DFT results

With DFT (LDA), we obtain for SnGe (space group F-43m) (remark: doubtful: it includes the strain energy of another functional's geometry) an E_f of 0.05 eV per atom.
Calculations on a sheet of Sb4Te3S3 with DFT-r2SCAN (remark: doubtful: it includes the strain energy of another functional's geometry) yield an E_f of -0.12 eV per atom.
Calculations on Al4SbAs2P (space group P-42m) with DFT-PBEsol yield an E_f of -0.36 eV per atom.
With MACE-MPA-0 (machine-learned potential), we obtain for La2O6ScY (space group Pm, no. 6) an E_f of -3.59 eV per atom.